We ran PBEsol on the Y vacancy on Al/Y-terminated C15 Al2Y(110) (ideal cut, lowest-energy termination) (remark: the same calculation in r2SCAN missed its lab check on pure metals' adatoms; this ideal face wouldn't be stable in equilibrium) and found that its migration energy barrier in the [-110] direction is 0.77 eV and its activation energy Q for [-110] diffusion, formation plus migration, at exact stoichiometry and 300 °C is 1.29 eV.

We ran harmonic transition-state theory on optB88-vdW//rev-vdW-DF2 on the decomposition of surface-bound CH3CHCH2 to surface-bound CH3CHCH and hydrogen adatom on Co(0001) (remark: the same calculation in rev-vdW-DF2 missed its lab check on barriers) and found that its log10 of the forward rate constant in s⁻¹ at 200 °C is 8.6, its log10 of the forward rate constant in s⁻¹ at 300 °C is 9.5, its log10 of the forward rate constant in s⁻¹ at 400 °C is 10.1, its log10 of the reverse rate constant in s⁻¹ at 300 °C, per site at unit coverages is 8.7 and its log10 of the probability of reaction per surface impingement from the gas at 300 °C is 0.0.